Calculated properties

| Formula | Symmetry | Method | Assured electron complexity factor (HSE06) | Assured electron DOS mass m_de calculated with the HSE06 hybrid functional [m₀] | Smallest vertical energy difference, up to 5 eV, between the electron band and the next band near the conduction band edge in HSE06 [eV] | Averaged effective mass of the heavier carrier type with the HSE06 hybrid functional [m₀] |
|---|---|---|---|---|---|---|
| Hg3SbI2Cl | Pm | HSE06 | 1.5 | 0.23 | 0.54 | 0.293 |